DFT results

## SrAgScS3 (P21/m, no. 11)
r2SCAN results
mean phonon frequency ⟨ω⟩ for Ag atoms: 95 cm-1
mean phonon frequency ⟨ω⟩ for Sr atoms: 104 cm-1
mean phonon frequency ⟨ω⟩ for Sc atoms: 196 cm-1
mean phonon frequency ⟨ω⟩ for S atoms: 222 cm-1

## Sr2(CN2)F2 (P-3m1), at 600 K
r2SCAN results
100 × F_cubic/F_harmonic at classical thermal displacements: 25
percentage share of four-phonon interactions in the scattering of heat-conducting phonons: 39
Wigner coherence term as a percentage of total κ_L: 17

## Li3NbO4 (Pmn21, no. 31)
r2SCAN results
rms atomic displacement of lithium per Cartesian direction at 0 K: 0.081 Å
rms atomic displacement of niobium per Cartesian direction at 0 K: 0.037 Å
rms atomic displacement of oxygen per Cartesian direction at 0 K: 0.059 Å

## NbO2 (P2/c, no. 13)
r2SCAN+SOC results
remark: The undoped crystal's own electrons and holes change the coefficient by 10 μV/K or more up to 10²¹ per cm³ at 300 K, up to 10²¹ at 600 K and up to 10²¹ at 900 K, and the second set's often at heavier doping and lower temperature too. Those values, of which some even have their sign reversed, hang on the overlap, and on giving electrons and holes the same relaxation time. r2SCAN can close a real gap
intrinsic thermopower at 300 K: 8 uV/K
intrinsic thermopower at 600 K: 1 uV/K
intrinsic thermopower at 900 K: -5 uV/K